First-principles data

1. tetragonal Rh₂HfSn in I4/mmm: r2SCAN meta-GGA reflectance (450 nm) 54 %, reflectance (550 nm) 54 %, reflectance (633 nm) 49 %, reflectance (650 nm) 49 %
2. tetragonal Y₂Zr in I4/mmm: r2SCAN meta-GGA resistivity times mean free path along worst axis 28.8 ×10⁻¹⁶ Ω m²
3. tetragonal MnPt₅Sb in P4/mmm: r2SCAN meta-GGA reflectance (450 nm) 64 %, reflectance (550 nm) 65 %, reflectance (633 nm) 64 %, reflectance (650 nm) 64 %
4. orthorhombic Hf₆FeCo₅ in Immm: r2SCAN meta-GGA site moments (Fe) 1.33 μB
5. cubic Sr₂Ca₆IrPt in Fm3̄m: r2SCAN meta-GGA shear modulus 16.6 GPa, Young's modulus 42.0 GPa, Poisson ratio 0.27, density 3.63 g/cm³, hydrostatic bulk modulus 29.9 GPa, universal anisotropy index 0.47
6. CeBr3 in P63/m: r2SCAN+U field gradient Vzz (Br) -9.67 ×10²¹ V/m², field gradient's asymmetry (Br) 0.49, quadrupole coupling size (Br) 72.2 MHz, highest NQR line (Br) 37.5 MHz
7. tetragonal Ca₂MgAg in P4/mmm: r2SCAN meta-GGA quadrupole coupling size (Mg) 0.323 MHz, highest NQR line (Mg) 0.097 MHz, field gradient Vzz (Ag) -2.61 ×10²¹ V/m², field gradient's asymmetry (Ag) 0.00
8. monoclinic Ag₃NpI₂Br₆ in C2/m: r2SCAN+U sizes of spin moments (with spin-orbit coupling, Np) 2.86 μB
9. Sm2US5 in Pnma: r2SCAN meta-GGA hole mass (along b) 1.1 m_e, hole mass (along c) 7.0 m_e, hole mass (along a) 30 m_e
10. monoclinic Li₄Sr₃Ge₂N₆ in C2/m: r2SCAN meta-GGA elastic constant (C46) -6.3 GPa
11. monoclinic Ti₂Fe₃Pt₄ in C2/m: r2SCAN meta-GGA site moments (Ti) -0.44 μB
12. glaserite-type Cs₃NaMo₂O₈: r2SCAN meta-GGA bulk modulus 27 GPa
13. orthorhombic V₅CP₂ in Pbam: r2SCAN meta-GGA volume 11.6 Å³/atom
14. ZrCo8Zn3 in P3m1: r2SCAN meta-GGA plasma frequency 3.80 eV, rms Fermi velocity 2.92 ×10⁵ m/s, resistivity times mean free path 12.1 ×10⁻¹⁶ Ω m², lowest plasma frequency 3.78 eV, highest plasma frequency 3.86 eV, resistivity times mean free path along best axis 11.3 ×10⁻¹⁶ Ω m²
15. cubic Ta₃RuAl₂C in Fd3̄m: r2SCAN meta-GGA elastic constant (C11) 467 GPa, elastic constant (C12) 131 GPa, elastic constant (C44) 157 GPa
16. triclinic KHSeO₃ (potassium hydrogen selenite) in P1̄: r2SCAN meta-GGA electron density of states mass 2.8 m_e, effective density of conduction states at 300 K 1.2e+20 per cm³, distance to the next conduction band 0.12 eV, hole mass 4.0 m_e, hole density of states mass 6.9 m_e, effective density of valence states at 300 K 4.6e+20 per cm³
17. orthorhombic Ba₃Pt₂Au₃ in Cmcm: r2SCAN meta-GGA states at the Fermi level per eV per atom of its element (Ba 5d) 0.21, states at the Fermi level per eV per atom of its element (Pt 5d) 0.14, states at the Fermi level per eV per atom of its element (Au 5d) 0.055
18. tetragonal Na₄US₅ in I4/m: r2SCAN meta-GGA volume 22.2 Å³/atom
19. tetragonal MnCoRh₂ in P4/mmm: r2SCAN meta-GGA shear modulus 91.3 GPa, Young's modulus 236 GPa, Poisson ratio 0.29, density 9.77 g/cm³, hydrostatic bulk modulus 192 GPa, universal anisotropy index 0.48
20. C8H8ClNO6 in P-1: r2SCAN+rVV10 distance to the next valence band 0.09 eV
21. monoclinic Sc₂Hf₂N₃ in C2/m: r2SCAN meta-GGA mean Bader basin volume (Sc) 9.7 Å³, mean Bader basin volume (Hf) 16.7 Å³, mean Bader basin volume (N) 13.2 Å³
22. monoclinic CdVCl₄ in C2/m: HSE06 hybrid DFT calculated least direct gap 3.41 eV
23. hexagonal YZnAl in P6₃/mmc: r2SCAN meta-GGA shear modulus 60.1 GPa, Young's modulus 143 GPa, Poisson ratio 0.19, density 4.85 g/cm³, hydrostatic bulk modulus 73.2 GPa, universal anisotropy index 0.50
24. tetragonal La₃Ni₂Ru in P4/mmm: r2SCAN meta-GGA mean Bader basin volume (La) 21.7 Å³, mean Bader basin volume (Ni) 21.4 Å³, mean Bader basin volume (Ru) 24.9 Å³
25. KHg(SCN)3 in P21/m: r2SCAN meta-GGA mean Bader basin volume (K) 21.2 Å³, mean Bader basin volume (Hg) 24.1 Å³, mean Bader basin volume (C) 11.4 Å³, mean Bader basin volume (N) 23.1 Å³, mean Bader basin volume (S) 27.1 Å³
26. monoclinic ZrTiIr₂As₂ in Pm: r2SCAN meta-GGA distance to the next valence band 0.00 eV
27. monoclinic Rb₂KErCl₆ in P2₁/c: r2SCAN+rVV10 energy of formation -2.52 eV/atom
28. CoPtSi4 in R-3m: r2SCAN meta-GGA nearest neighbours (Co–Si) 2.26 Å, nearest neighbours (Pt–Si) 2.45 Å
29. tetragonal La₂MgPd₄Sn₃ in P4̄m2: r2SCAN meta-GGA reflectance (450 nm) 31 %, reflectance (550 nm) 51 %, reflectance (633 nm) 52 %, reflectance (650 nm) 52 %
30. tetragonal Fe₂Ru₄GaAl in P4/mmm: r2SCAN meta-GGA shear modulus 125 GPa, Young's modulus 318 GPa, Poisson ratio 0.27, density 9.68 g/cm³, hydrostatic bulk modulus 234 GPa, universal anisotropy index 0.36
31. trigonal VMo₃Ga₂C₂ in P3m1: r2SCAN meta-GGA wavelength (dip in reflectance) 600 nm, reflectance (dip in reflectance) 44 %
32. monoclinic Tl₃PmTb₂S₆ in C2/m: r2SCAN+rVV10 volume 26.3 Å³/atom